Sr3Si2B6O16 [P-1] / r2SCAN / rms displacement at 298 K (Sr, a) 0.084 Å / rms displacement at 298 K (Sr, b) 0.083 Å / rms displacement at 298 K (Sr, c) 0.082 Å / rms displacement at 298 K (Si, a) 0.060 Å / rms displacement at 298 K (Si, b) 0.071 Å / rms displacement at 298 K (Si, c) 0.060 Å
Gd3NiAlS7 [P63] / r²SCAN and HSE06 / electronic permittivity 6.43 / ionic permittivity 8.56 / refractive index 2.54 / birefringence 0.025 / reflectance below the gap 0.189 / electronic polarisability 38.3 Å³ per formula unit
Cd2GeSiAs4 [I-4], at 300 K / r²SCAN+rVV10 / lattice thermal conductivity (a) 7.1 W/(m K) / lattice thermal conductivity (b) 7.1 W/(m K) / lattice thermal conductivity (c) 6.4 W/(m K)
CuP4N7 [Pmn21], holes / r²SCAN with spin–orbit coupling / Seebeck coefficient at 900 K (doping 1e+18 per cm³) 799 μV/K / Seebeck coefficient at 900 K (doping 1e+19 per cm³) 600 μV/K / Seebeck coefficient at 900 K (doping 1e+20 per cm³) 402 μV/K / Seebeck coefficient at 900 K (doping 1e+21 per cm³) 199 μV/K
MgZnO₂ [Pmc2₁] / r2SCAN / largest Pockels coefficient 3.33 pm/V / largest n3r 21.2 pm/V / largest n3r over the permittivity along the field 2.76 pm/V
AuCl [I4₁/amd], holes in the valence band / r²SCAN with spin–orbit coupling / Seebeck coefficient at 300 K (doping 1e+18 per cm³) 429 μV/K / Seebeck coefficient at 300 K (doping 1e+19 per cm³) 240 μV/K / Seebeck coefficient at 300 K (doping 1e+20 per cm³) 95 μV/K / Seebeck coefficient at 300 K (doping 1e+21 per cm³) 34 μV/K
wurtzite ZnS [P6₃mc] / r2SCAN / Frohlich binding (hole) 47 meV / Frohlich binding (electron) 22 meV
TiSe5 [Cmcm] / r²SCAN+rVV10 / mean phonon frequency (Ti) 257 cm-1 / mean phonon frequency (Se) 141 cm-1